DFT results

Compound; Space group; System; Functional; Remark; Surface energy [J/m2]
MgGaAs; C2; (001) surface, 7.5 Å film; r2SCAN+D3(BJ)-ATM; -; 0.45
Ga2 Ge1 Se1(110) surface; I-42d; 6.1 Å slab; PET-OMAD-S (machine-learned potential); -; 0.60
FeNi5; P4/mmm; (110) surface, 6.9 Å film; SOGGA; doubtful: it includes the strain energy of another functional's geometry; 2.79
Co1 Ir1 Mo2(110) surface; P4/mmm; 7.6 Å slab; PET-OMat-S (machine-learned potential); -; 2.82
PbSnO3; R-3; (11-20) surface, 8.2 Å film; HSE12s+SOC; doubtful: it includes the strain energy of another functional's geometry; 0.74
P1 Pt1 Y1(11-20) surface; P-6m2; 6.1 Å slab; LDA; doubtful: it includes the strain energy of another functional's geometry; 1.73
Al7 Ca3 Cu2(100) surface; C2/m; 9.0 Å slab; HSE06; doubtful: it includes the strain energy of another functional's geometry; 1.01
K2CdCl4; C2/m; (100) surface, 5.7 Å film; PBEsol; -; 0.23
Cu1 Pt1 Zr4(100) surface; I422; 13.3 Å slab; PBEsol; -; 1.97
Co2 Si1 Zn1(110) surface; P4/mmm; 11.4 Å slab; PBEsol; -; 2.19
Cu1 Mg1 Sb1(10-10) surface; P6_3mc; 15.0 Å slab; MS0; doubtful: it includes the strain energy of another functional's geometry; 1.00
Al1 Ge2 V8(001) surface; C2/m; 16.8 Å slab; r2SCAN+D3(BJ)-ATM; doubtful: it includes the strain energy of another functional's geometry; 2.88
Co1 P2 Sr1 V1(100) surface; I-4m2; 5.7 Å slab; MACE-MPA-0 (machine-learned potential); -; 1.47
Ge4 S1 Se4 Sn1(11-20) surface; R3m; 5.9 Å slab; PET-OMAD-S (machine-learned potential); -; 0.52
Ge2 Mo1 Si4 Ta2(001) surface; C2; 13.2 Å slab; r²SCAN; -; 2.00
Co1 Ni1 Sn4(11-20) surface; R-3m; 6.5 Å slab; r2SCAN+rVV10; doubtful: it includes the strain energy of another functional's geometry; 1.11
Au1 Cl2 K1(010) surface; C2/m; 14.8 Å slab; mBEEF; doubtful: it includes the strain energy of another functional's geometry; 0.13
Cd1 Pb3 S2 Se2(10-10) surface; R-3m; 6.0 Å slab; HSE06; -; 0.35
Au1 Cu2 Zn1(100) surface; I-4m2; 3.8 Å slab; optB88-vdW; doubtful: it includes the strain energy of another functional's geometry; 1.33
Al2 As2 Ga1 Sb1(010) surface; Imm2; 6.2 Å slab; PBEsol; -; 0.83
Ni5 Sc4 Sr1(110) surface; P4/mmm; 9.0 Å slab; HSE12; doubtful: it includes the strain energy of another functional's geometry; 1.07
Pd4 Ru1 Sc5(110) surface; P4/mmm; 4.6 Å slab; r2SCAN+SOC; doubtful: it includes the strain energy of another functional's geometry; 1.42
S2 Te1 Zn3(11-20) surface; P3m1; 7.9 Å slab; HSE06; -; 0.25
Ca3 Ga3 Ni2(010) surface; C2/m; 10.2 Å slab; HSE06; doubtful: it includes the strain energy of another functional's geometry; 1.18
Ac1 As1 O1 Zn1(100) surface; P4/nmm; 6.2 Å slab; PBEsol; -; 0.95
Au2 La1(110) surface; Imma; 3.9 Å slab; PBEsol; -; 1.13
ordered Cd0.5Hg0.5Se(010) surface; Cm; 4.3 Å slab; rev-vdW-DF2; doubtful: it includes the strain energy of another functional's geometry; 0.29
ilmenite-type zinc metasilicate(11-20) surface; R-3; 7.1 Å slab; r²SCAN; -; 1.29
chromium aluminum carbide (Cr2AlC); R-3m; (11-20)-oriented surface, 7.0 Å slab; PBEsol; -; 2.86
In1 Pd1 Ti1 Zr1(110) surface; P4mm; 10.6 Å slab; PET-MAD-S 1.6 (machine-learned potential); -; 1.44
Au1 Pd2(001) surface; C2/c; 9.2 Å slab; OFR2; doubtful: it includes the strain energy of another functional's geometry; 1.33
Ce1 Cu2 Mg1(10-10) surface; P6_3/mmc; 11.8 Å slab; PBEsol; -; 1.57